DFT results

r²SCAN gives the B_Ga–O_N complex in wurtzite GaN (charge +1, Cs symmetry, atom: the defect's B, with 3 N as neighbours) a single-atom (Einstein) wavenumber (stiffest axis, with all other atoms held) of 810 cm-1, a single-atom (Einstein) wavenumber (middle axis, with all other atoms held) of 791 cm-1 and a single-atom (Einstein) wavenumber (softest axis, with all other atoms held) of 622 cm-1.
HSE06 at r2SCAN's lattice predicts that the C_N–O_N complex in wurtzite AlN (charge 0, Cs symmetry, atom: the defect's C, with 4 Al as neighbours) has a single-atom (Einstein) wavenumber (stiffest axis, with all other atoms held) of 787 cm-1.
r²SCAN gives the C_Ge–P_Ge complex in diamond-cubic Ge in No. 227 (at the measured lattice, charge -1, C3v symmetry, atom: the defect's C, with 3 Ge as neighbours) a single-atom (Einstein) wavenumber (stiffest axis, with all other atoms held) of 656 cm-1, a single-atom (Einstein) wavenumber (middle axis, with all other atoms held) of 655 cm-1 and a single-atom (Einstein) wavenumber (softest axis, with all other atoms held) of 207 cm-1.
r²SCAN gives N_C in cubic diamond (C) (charge -1, C3v symmetry, atom: the defect's N, with 3 C as neighbours) a single-atom (Einstein) wavenumber (stiffest axis, with all other atoms held) of 1020 cm-1, a single-atom (Einstein) wavenumber (middle axis, with all other atoms held) of 1003 cm-1 and a single-atom (Einstein) wavenumber (softest axis, with all other atoms held) of 690 cm-1.
RPBE at r2SCAN's lattice predicts that the F_O–Vac_N complex in Si2N2O in No. 36 (charge -1, C1 symmetry, atom: the defect's F, with 1 Si as neighbours) has a single-atom (Einstein) wavenumber (stiffest axis, with all other atoms held) of 532 cm-1.
PBEsol at r2SCAN's lattice predicts that the F_C–Sc_Si complex in 4H-SiC (4H polytype, charge +2, C1 symmetry, atom: the defect's F, with 2 Si and 1 Sc as neighbours) has a single-atom (Einstein) wavenumber (stiffest axis, with all other atoms held) of 398 cm-1.
r²SCAN predicts that the H_i–H_i complex in c-BN (charge 0, C3v symmetry, atom: the defect's H nearest to B, with 1 B as neighbours) has a single-atom (Einstein) wavenumber (stiffest axis, with all other atoms held) of 3167 cm-1, a single-atom (Einstein) wavenumber (middle axis, with all other atoms held) of 1828 cm-1 and a single-atom (Einstein) wavenumber (softest axis, with all other atoms held) of 1816 cm-1.
HSE06 at r2SCAN's lattice gives Mg_Hf in ZrHfO4 in No. 7 (polar orthorhombic phase, Hf and Zr in alternate (001) planes, charge -1, C1 symmetry, atom: the defect's Mg, with 7 O as neighbours) a single-atom (Einstein) wavenumber (stiffest axis, with all other atoms held) of 335 cm-1.
r²SCAN gives the N_O–H_i complex in ferroelectric orthorhombic HfO2 (charge +2, at a 3-fold site of O, C1 symmetry, atom: the defect's H, with 1 N as neighbours) a single-atom (Einstein) wavenumber (stiffest axis, with all other atoms held) of 3318 cm-1, a single-atom (Einstein) wavenumber (middle axis, with all other atoms held) of 1318 cm-1 and a single-atom (Einstein) wavenumber (softest axis, with all other atoms held) of 861 cm-1.